Simulation summary

Within HSE06, the N-Sn pair (N(O)–Sn(In)) in bixbyite In2O3 (charge +1, spin 1/2, on the In site with 6 O at a mean 2.18 Å, about C1 symmetry, nucleus: In with 5 O at 2.09 to 2.24 Å and 1 N at 2.51 Å, 2.51 Å from the atom with the most spin) is found to have a ¹¹⁵In nuclear quadrupole coupling constant of -156 MHz, an electric field gradient asymmetry parameter of 0.38, a ∫(ρ↑ − ρ↓) dV over the atom's Voronoi cell of 0.013 electrons, a N_s↑ − N_s↓ in the atom's PAW sphere of -0.007 electrons, a N_p↑ − N_p↓ in the atom's PAW sphere of 0.001 electrons and an atomic d spin population ρ_d (PAW sphere) of 0.013 electrons.

The In-Ta pair (In(Hf)–Ta(Hf)) in baddeleyite-type HfO2 (charge -1, spin 1/2, about C1 symmetry, nucleus: In with 7 O at 2.11 to 2.41 Å, part of the defect, 3.27 Å from the atom with the most spin) was studied in HSE06, where its ¹¹⁵In nuclear quadrupole coupling constant equals 78.7 MHz, its electric field gradient asymmetry parameter equals 0.52, its ∫(ρ↑ − ρ↓) dV over the atom's Voronoi cell equals 0.006 electrons, its N_s↑ − N_s↓ in the atom's PAW sphere equals 0.006 electrons and its N_p↑ − N_p↓ in the atom's PAW sphere equals 0.001 electrons.

Substitutional Ir on the Ga site (Ir(Ga)) in monoclinic InGaZnO4 (indium gallium zinc oxide) (P2/m) (Ga and Zn ordered in rows, charge 0, spin 1, about Cs symmetry, nucleus: In with 6 O at 2.15 to 2.23 Å, 3.65 Å from the atom with the most spin, mean of 2 alike) was studied in HSE06, where its ¹¹⁵In nuclear quadrupole coupling constant equals 157 MHz, its electric field gradient asymmetry parameter equals 0.75 and its ∫(ρ↑ − ρ↓) dV over the atom's Voronoi cell equals 0.000 electrons.